First-principles data

crystal  space group  method  min. optical phonon freq. at Γ (imag. as negative) [cm^-1]
rhombohedral BiSnAs2  R3m, rhombohedral  r²SCAN+rVV10  24.58
monoclinic MgSr2GeN  P2_1/m, monoclinic  r2SCAN  29.75
monoclinic ZrGe2Si3N8  Pm, monoclinic  MACE-MPA-0 (machine-learned potential)  69.63
La12AlSn3  P4/mmm  MACE-MPA-0 (machine-learned potential)  33.23
Pt5Ni2Si2Ge2  P3m1  PET-OMat-S (machine-learned potential)  26.74
tetragonal AlInZrNb  P4mm, tetragonal  PET-OMAD-S (machine-learned potential)  104.7
rhombohedral Mg2PbAs2O8  R-3, rhombohedral  SevenNet-0 (machine-learned potential)  -85.29
orthorhombic Ir2MgO6  Cmmm, orthorhombic  MACE-MPA-0 (machine-learned potential)  87.53
tetragonal Sn4PdSc5  P4/mmm, tetragonal  PET-OMAD-S (machine-learned potential)  37.79
orthorhombic Co3MnSc2  Cmmm, orthorhombic  PET-OMat-S (machine-learned potential)  120.8
tetragonal Ba5Sb2OTe  P4/mmm, tetragonal  MACE-MPA-0 (machine-learned potential)  30.48
rhombohedral HgRh3La2  R-3m, rhombohedral  HSE06  25.57